DFT results

Within PBEsol, the (110) facet of Cs2Pt3Te4 (Fmmm) (12.1 Å thick film) is found to have a workfunction of 3.9 eV. Within SCAN, Ca2LaInSe2S2 (P2/m) is found to have an enthalpy of formation of -1.9 eV per atom. Fr4Na3LiTe4 (I-42m) was studied in PET-MAD-S 1.6 (machine-learned potential), where its VRH shear modulus G equals 6.08 GPa, its aggregate Young's modulus Y (VRH) equals 15.85 GPa, its ω_max(Γ) of the simulation cell equals 233.8 cm-1, its ΔH_mix relative to FrNaTe (P4/nmm) and FrLiTe (P4/nmm) equals 6.910 meV/atom, its Poisson's ratio (Hill) equals 0.304 and its isotropic aggregate V_P equals 2.061 km/s. Within r2SCAN+SOC, the point defect Ta_Mo[0] in Ta2MoSi2C5 (P3m1) (40-atom cell, μ_i = μ_i(pure element)) (remark: doubtful: it includes the strain energy of another functional's geometry) is found to have a defect formation energy of -1.1 eV. Within HSE06, Ga7PAs5Sb (Cm) is found to have a calculated maximum gap around the Fermi energy of 1.176 eV and a calculated occupied-unoccupied gap of 1.176 eV. The (010) facet of Zr4Co (Ibam) (12.6 Å thick film) was studied in HSE06 (remark: doubtful: it includes the strain energy of another functional's geometry), where its E_surf equals 1.6 J m⁻². Within HSE06, the (010) facet of Sc2Te3 (C2/m) (18.2 Å thick film) is found to have an E_surf of 0.3 J m⁻². Within SevenNet-l3i5 (machine-learned potential), Al5GaP2As4 (C2) is found to have a VRH shear modulus G of 26.50 GPa, an aggregate Young's modulus Y (VRH) of 71.59 GPa, an ω_max(Γ) of the simulation cell of 282.0 cm-1, a ΔH_mix relative to Al3PAs2 (Immm) and Ga3PAs2 (Immm) of -4.741 meV/atom, a Poisson's ratio (Hill) of 0.350 and an isotropic aggregate V_P of 5.128 km/s. A film with its surfaces parallel to the (11-20) planes of KIrS2 (roughly 11 angstroms thick, using the ordered phase's crystallographic axes) was studied in HSE06, where its calculated min. direct gap equals 1.405 eV. Within r2SCAN+D3(BJ), the point defect I_Ru[0] in RuI3 (P-31m) (24-atom host supercell) is found to have an average displacement of first-nearest-neighbor atoms away from the defect site of 0.384 Å and a maximum host-atom displacement Δr_max of 0.639 Å. The point defect Ge_B in Li2BF5 (Fddd) (sublattice concentration 1/4) was studied in PBEsol, where its cell spin magnetic moment equals 1 μ_B. Within PBEsol, BaH2TeO2F4 (Pmn2_1) (remark: without LO-TO splitting) is found to have an ω_max(Γ) of 3269 cm-1. The point defect Al_Mn in CsCl-type NiMn (sublattice concentration 1/16) was studied in r2SCAN, where its density of electronic states g(E) within roughly 0.4 eV on either side of the Fermi level equals 0.493 states/eV per atom, its spin polarisation of the electronic states near the Fermi level equals -38.35 %, its cell spin magnetic moment equals 72.14 μ_B and its largest local magnetic moment (spin contribution) equals 3.871 μ_B. A neutral Sc interstitial in Sc5Ni2Bi (I4/mcm) (32-atom cell, from the pure elements) was studied in MS0 (remark: doubtful: it includes the strain energy of another functional's geometry), where its defect formation energy equals 2.6 eV. Within MS2, TaPtAl (F-43m) is found to have an effective mass of electrons of 0.14 mₑ. WFe5Al4 (P4/mmm) was studied in PET-OMat-S (machine-learned potential), where its VRH shear modulus G equals 93.48 GPa, its aggregate Young's modulus Y (VRH) equals 239.1 GPa, its elastic stiffness c11 equals 258.6 GPa, its elastic stiffness c12 equals 136.3 GPa, its elastic stiffness c13 equals 141.7 GPa and its elastic stiffness c33 equals 265.7 GPa.